Computed values

formula, space group, case, theory, remark, result
Bi2InSbTe6, Cm, "sheet, 1 layer", PET-OMat-S+D3(BJ) (machine-learned potential), -, E_f -0.12 eV/atom
WMoAl10, P312, "Si substituting for Al (site 2 of 5), 1 in 30", PBEsol, -, lattice parameter along the a axis 4.869 Å; length of lattice vector c 8.817 Å; average bond length at the dopant site (12 nearest neighbors) 2.770 Å; change in average atomic volume -0.503 %
HfZrS4, C2/m, -, PBE+D3(BJ), -, mean layer spacing 5.731 Å
ZrO₂ (zirconia), -, "film with its surfaces parallel to the (100) planes, ≈7-Å-thick layer", HSEsol, -, "computed direct gap Eg,dir 5.035 eV"
MgBiSbO₆, "P4₂nm, tetragonal", -, r2SCAN, -, electron effective mass m* 0.25 m₀
TaTiSi₂, -, "film with its surfaces parallel to the (010) planes, ~10 Å thick, indexed on the ordered crystal's axes, outermost Ta replaced by Nb", PBEsol, -, computed bandgap 0.00 eV
Ga2NP, R3m, "neutral P interstitial, 28-atom cell, from the pure elements", PBE, -, formation energy 1.74 eV
Ba2MnFeO6, P4/mmm, "F substituting for O (next to 2 Mn), 16.7% F", PBEsol, doubtful, maximum spin magnetic moment on a single atom 2.920 μB
BaMn2Sb2, I4/mmm, -, PBE, not the ground state, E_f -0.36 eV/atom
TaMoS₃Te, "P3m1, trigonal", "In substitutional on Ta (In_Ta), site fraction 1/4", PBEsol, -, density of states N(E) averaged over approximately EF ± 0.4 eV 0.271 states/eV per atom
TiNiSi₄, "P4/mmm, tetragonal", "Cu substitutional on Ni (Cu_Ni), site fraction 1/4", r2SCAN, -, substitutional energy 1.57 eV
HfZrTi₆Si₈, "Cmmm, orthorhombic", -, r2SCAN, doubtful: it includes the strain energy of another functional's geometry, mixing energy relative to HfTi₃Si₄ and ZrTi₃Si₄ in the Pmmm structure 0.016 meV per atom
2H-lead iodide, -, "isolated sheet, 2-layer", r2SCAN+D3(BJ), -, VBM depth below vacuum 6.59 eV
Pt₂S₂TeSe, -, isolated sheet, PBEsol, doubtful: the cell and its end members may not have kept one structure, enthalpy of mixing from the two-dimensional end members PtSSe and PtSTe of the same structure type 0.460 meV per atom
NbW₃Te₆S₂, -, isolated sheet, r2SCAN, -, nearest-neighbor distance averaged over all atoms 2.574 Å; height difference Δz between the highest and lowest atoms 3.910 Å; lattice parameter along the a axis 6.962 Å; lattice parameter b 12.08 Å; avg. NN distance (W) 2.407 Å; avg. NN distance (Nb) 2.429 Å
Cu (copper), -, "Hf on a lattice site (Hf_Cu), site fraction 1/27", vdW-DF, -, density of states N(E) averaged over approximately EF ± 0.4 eV 0.329 states/eV per atom
GeSb₂Te₄ (GST124), "R3m, rhombohedral", "Ag substitutional on Ge (Ag_Ge), site fraction 1/4", SCAN, -, computed maximum bandgap in the neighbourhood of the Fermi energy 0.222 eV; computed highest occupied to lowest unoccupied eigenvalue gap 0.000 eV
BiSbS3, Cm, "sheet, 3 layers", HSE06@PBE, -, computed bandgap 1.25 eV
Sr₂PbSn₃O₆, -, isolated sheet, r2SCAN, doubtful, CBM depth below vacuum 0.71 eV
Cs2TeI6, Fm-3m, "(111) surface, 6.7 Å film", MACE-MPA-0 (machine-learned potential), -, surface energy per unit area 0.04 J/m2
(112̄0) Li₂Ag surface, "R3m, rhombohedral", 4.4 Å slab, MACE-MPA-0 (machine-learned potential), -, surface energy per unit area 0.57 J/m2
GaAl3As3Sb, Cm, -, LDA, -, "computed direct gap Eg,dir 1.023 eV"
(112̄0) In₃P₂As surface, "P3m1, trigonal", 8.3 Å slab, r2SCAN, doubtful: it includes the strain energy of another functional's geometry, surface energy per unit area 0.64 J/m2
rock-salt CdS, Fm-3m, "(001) surface, 8.1 Å film", PBE, doubtful: it includes the strain energy of another functional's geometry, surface energy per unit area 0.24 J/m2
Al₆C₃N₂, "R3̄m, rhombohedral", "neutral C monovacancy (V_C) (4-fold site), 33-atom host supercell, chemical potentials taken from the elemental phases", PBEsol+D3(BJ), doubtful: it includes the strain energy of another functional's geometry, formation energy 2.11 eV
In₃GaN₄, "Cm, monoclinic", -, r2SCAN, -, V/N 14.5 Å³/atom
(0001) D019 MgCd₃ surface, -, 12.6 Å slab, PBE, -, nearest-neighbor distance averaged over all atoms 3.149 Å; slab thickness between the outermost nuclei 10.59 Å; minimum atomic pair distance r_min 3.136 Å
Ag₃In₄Sb, "Pm, monoclinic", -, r2SCAN, -, density of states N(E) averaged over approximately EF ± 0.4 eV 0.347 states/eV per atom
Mo₂SSe₃, "P3m1, trigonal", "As substitutional on S (As_S), site fraction 1/4", r2SCAN+D3(BJ), -, computed maximum bandgap in the neighbourhood of the Fermi energy 0.543 eV; computed highest occupied to lowest unoccupied eigenvalue gap 0.000 eV
(110) chalcopyrite silver gallium telluride surface, -, 4.5 Å slab, LDA, -, VBM depth below vacuum 5.79 eV
SiGe5N8, Pm, "Sb substituting for Ge (site 5 of 5), 1 in 10", r2SCAN, -, lattice parameter along the a axis 8.055 Å; lattice parameter b 3.088 Å; length of lattice vector c 8.080 Å; average bond length at the dopant site (4 nearest neighbors) 2.043 Å; change in average atomic volume 3.839 %
CdAl, R-3m, "(10-10) surface, 3.4 Å film", PBEsol+D3(BJ), doubtful, density of states N(E) averaged over approximately EF ± 0.2 eV 0.494 states/eV per atom